Q: What does GGA-PBEsol give for orthorhombic AuAgS [Cmcm, no. 63]?
A: The density is 9.309 g/cm³, the lattice constant a is 4.492 Å, the lattice constant b is 7.171 Å, the lattice constant c is 7.462 Å and the mean distance from the Au site to its 3 nearest neighbours is 2.514 Å.
When AuAgS (petrovskaite) is measured, the density is 9.44 g/cm³ (X-ray density).